DFT results

Calculations on a CaZn2Sb2(10-11) slab (P-3m1) with DFT (r2SCAN) yield a γ_surf of 0.35 J/m².
Calculations on a ZrIr(001) slab (P21/m) with DFT (r2SCAN) yield a γ_surf of 1.64 J/m².